monoclinic (P21/c) HfO$_{2}$ where Gd and Ti occupy 6.25% and 3.12% of the cation sites and compensating vacancies occupy 1.56% of the O sites, cell and ions relaxed to zero stress, single Hf$_{29}$Gd$_{2}$TiO$_{63}$ SQS cell; r2SCAN+rVV10; volumetric mass density: 9.813 g/cm^3; effective frequency of the polar phonons: 339 cm-1